Calculated properties

[r2SCAN+rVV10] LaMg₃InAs₄ (#156): enthalpy of formation = -0.89 eV/atom
[HSE06] Ga₈O₅(BO₄)(BO₃)₃ (#8): calculated E_g = 4.87 eV; vs lab value: Ga8O5(BO4)(BO3)3 (C2/m): band gap 4.46 eV (powder, hydrothermal synthesis)